ωB97M-V//ωB97X-D3(BJ) gives gaseous [GaH3]2 (name: gallium trihydride dimer) a Ga 4p character of the added electron's orbital after structural rearrangement of the anion of 64 %, a H 1s character of the added electron's orbital after structural rearrangement of the anion of 24 %, a fraction of the rearranged anion's excess-electron orbital lying outside the occupied free-atom shells of 10 % and a r.m.s. radius of the captured electron's orbital in the anion after structural rearrangement of 2.1 Å.
HSE06-D3(BJ)//r2SCAN+rVV10 gives the reaction [C7H17NO2Si]H* + Ru(EtCp)2 → [C7H17NO2Si]Ru(EtCp)* + EtCpH (Ru(EtCp)2 = bis(ethylcyclopentadienyl)ruthenium) at a full inhibitor layer of (3-aminopropyl)triethoxysilane (bound by APTES + H* → SiC7H18NO2* + C2H6O; 1.4 per nm²), less one molecule per cell, on amorphous SiO2 with 4.1 OH per nm² (1.45 nm² cell) (remark: not checked against measurements; an unconfirmed saddle; one patch of a glass that a learned potential made; the slab has a lower form) a ΔETS (vs. separated reactants) of 2.04 eV and an ETS − EIS, with the adsorbed state as initial state (IS) of 3.27 eV.